PBEsol run on Au (gold), interstitial oxygen diffusion, path: the lowest for long-range travel (remark: this method missed its lab check) finished: migration energy Em at ΔV/V0 = -1.5% (hydrostatic) = 0.574 eV, migration energy Em at ΔV/V0 = +1.5% (hydrostatic) = 0.575 eV, lowest migration barrier over all orientations under -2% biaxial strain in the (111) plane = 0.472 eV, lowest migration barrier over all orientations under +2% biaxial strain in the (111) plane = 0.536 eV, migration energy at -1% strain under uniaxial stress along [100], most favorable orientation = 0.574 eV, migration energy at +1% strain under uniaxial stress along [100], most favorable orientation = 0.573 eV
r2SCAN run on 4H-SiC (P63mc), Zr migration by the interstitial mechanism, path: the lowest for long-range travel within one plane, charge +4 (remark: not checked against measurements) finished: migration energy Em at ΔV/V0 = -1.5% (hydrostatic) = 1.846 eV, migration energy Em at ΔV/V0 = +1.5% (hydrostatic) = 1.880 eV, migration barrier Em (ε_biaxial = -2%, (001) plane) = 1.664 eV, migration barrier Em (ε_biaxial = +2%, (001) plane) = 1.970 eV, migration energy at -1% strain under uniaxial stress along [100], most favorable orientation = 1.799 eV, migration energy at +1% strain under uniaxial stress along [100], most favorable orientation = 1.850 eV
r2SCAN run on rutile stannic oxide, interstitial fluorine diffusion, path: the lowest for long-range travel along one line, charge -1 (remark: not checked against measurements) finished: migration energy Em at ΔV/V0 = -1.5% (hydrostatic) = 0.115 eV, migration energy Em at ΔV/V0 = +1.5% (hydrostatic) = 0.091 eV, migration barrier Em (ε_biaxial = -2%, (001) plane) = 0.120 eV, migration barrier Em (ε_biaxial = +2%, (001) plane) = 0.091 eV, migration energy at -1% strain under uniaxial stress along [100], most favorable orientation = 0.063 eV, migration energy at +1% strain under uniaxial stress along [100], most favorable orientation = 0.060 eV
r2SCAN run on HfO2 (Pca21), Ca migration by the interstitial mechanism, path: the lowest for long-range travel along one line, charge +2 (remark: depends on the cell's size; a rival form or path lies close; not checked against measurements) finished: migration energy Em at ΔV/V0 = -1.5% (hydrostatic) = 2.471 eV, migration energy Em at ΔV/V0 = +1.5% (hydrostatic) = 2.251 eV, migration barrier Em (ε_biaxial = +2%, (001) plane) = 1.999 eV, hopping barrier at ε = -1% under uniaxial stress σ ∥ [100] = 2.517 eV, hopping barrier at ε = +1% under uniaxial stress σ ∥ [100] = 2.209 eV
PBEsol run on Al (aluminium), Vac_Al-mediated Ru_Al diffusion, path: the lowest for long-range travel (remark: a rival form or path lies close; this method missed its lab check) finished: migration energy Em at ΔV/V0 = -1.5% (hydrostatic) = 1.938 eV, migration energy Em at ΔV/V0 = +1.5% (hydrostatic) = 1.770 eV, migration energy at -1% strain under uniaxial stress along [100], most favorable orientation = 1.869 eV, migration energy at +1% strain under uniaxial stress along [100], most favorable orientation = 1.840 eV
r2SCAN run on Si (elemental silicon), interstitial indium diffusion, path: the lowest for long-range travel, charge +1 (remark: a rival form or path lies close; it may have changed its form; this method missed its lab check) finished: migration energy Em at ΔV/V0 = -1.5% (hydrostatic) = 1.010 eV, migration energy Em at ΔV/V0 = +1.5% (hydrostatic) = 0.954 eV
r2SCAN run on cubic indium sesquioxide, interstitial magnesium diffusion, path: the lowest for long-range travel, charge +2 (remark: a rival form or path lies close; not checked against measurements) finished: migration energy Em at ΔV/V0 = -1.5% (hydrostatic) = 1.227 eV, migration energy Em at ΔV/V0 = +1.5% (hydrostatic) = 1.021 eV, migration energy at -1% strain under uniaxial stress along [110], most favorable orientation = 1.083 eV, migration energy at +1% strain under uniaxial stress along [110], most favorable orientation = 1.046 eV
PBEsol run on C54 TiSi2 (Fddd), Pt migration by the vacancy mechanism, path: the lowest for long-range travel along one line, on Ti's site, paired with a vacancy of Ti (remark: a rival form or path lies close; not checked against measurements) finished: migration energy Em at ΔV/V0 = -1.5% (hydrostatic) = 4.543 eV, migration energy Em at ΔV/V0 = +1.5% (hydrostatic) = 4.304 eV, migration barrier Em (ε_biaxial = -2%, (001) plane) = 4.618 eV, migration barrier Em (ε_biaxial = +2%, (001) plane) = 4.138 eV, hopping barrier at ε = -1% under uniaxial stress σ ∥ [100] = 4.479 eV, hopping barrier at ε = +1% under uniaxial stress σ ∥ [100] = 4.354 eV
PBEsol run on fluorite-type CoSi2 (Fm-3m), H migration by the interstitial mechanism, path: the lowest for long-range travel (remark: not checked against measurements) finished: migration energy Em at ΔV/V0 = -1.5% (hydrostatic) = 0.328 eV, migration energy Em at ΔV/V0 = +1.5% (hydrostatic) = 0.283 eV, lowest migration barrier over all orientations under -2% biaxial strain in the (001) plane = 0.133 eV, lowest migration barrier over all orientations under +2% biaxial strain in the (001) plane = 0.273 eV, migration energy at -1% strain under uniaxial stress along [100], most favorable orientation = 0.303 eV, migration energy at +1% strain under uniaxial stress along [100], most favorable orientation = 0.236 eV
r2SCAN run on InP (indium(III) phosphide), Vac_P-mediated As_P diffusion, path: the lowest for long-range travel, charge +1 (remark: a rival form or path lies close; this method missed its lab check) finished: migration energy Em at ΔV/V0 = -1.5% (hydrostatic) = 2.467 eV, migration energy Em at ΔV/V0 = +1.5% (hydrostatic) = 2.341 eV, lowest migration barrier over all orientations under -2% biaxial strain in the (001) plane = 2.161 eV, lowest migration barrier over all orientations under +2% biaxial strain in the (001) plane = 2.129 eV, migration energy at -1% strain under uniaxial stress along [110], most favorable orientation = 2.392 eV, migration energy at +1% strain under uniaxial stress along [110], most favorable orientation = 2.321 eV
PBEsol run on TiN (titanium mononitride), Vac_Ti-mediated Ag_Ti diffusion, path: the lowest for long-range travel (remark: a rival form or path lies close; not checked against measurements) finished: migration energy Em at ΔV/V0 = -1.5% (hydrostatic) = 3.597 eV, migration energy Em at ΔV/V0 = +1.5% (hydrostatic) = 3.291 eV, lowest migration barrier over all orientations under -2% biaxial strain in the (001) plane = 3.706 eV, lowest migration barrier over all orientations under +2% biaxial strain in the (001) plane = 3.114 eV, migration energy at -1% strain under uniaxial stress along [100], most favorable orientation = 3.511 eV, migration energy at +1% strain under uniaxial stress along [100], most favorable orientation = 3.376 eV
PBEsol run on α-Ti (P63/mmc), Ti migration by the vacancy mechanism, path: a nearest-neighbour hop in the basal plane (remark: this method missed its lab check) finished: migration energy Em at ΔV/V0 = -1.5% (hydrostatic) = 0.496 eV, migration energy Em at ΔV/V0 = +1.5% (hydrostatic) = 0.536 eV, migration barrier Em (ε_biaxial = -2%, (001) plane) = 0.461 eV, migration barrier Em (ε_biaxial = +2%, (001) plane) = 0.519 eV, migration energy at -1% strain under uniaxial stress along [100], most favorable orientation = 0.438 eV, migration energy at +1% strain under uniaxial stress along [100], most favorable orientation = 0.460 eV